Calculated properties

[ωB97M-V/SMD//B3LYP-D4 with no outer waters] [Bi(H2PO4)(OH)(H2O)4]+ (solvent: water), pentagonal pyramidal, singlet, ligand bound by 1 phosphoryl O, protonated at phosphoryl O ×2; ligand, in any protonation state: phosphate: Wiberg bond order from Bi to the ligand's phosphoryl O = 0.37, WBO(Bi–OH) = 0.66, Bi–Ow Wiberg bond index (min) = 0.18, highest Wiberg bond index (WBI) between Bi and a coordinated water molecule = 0.25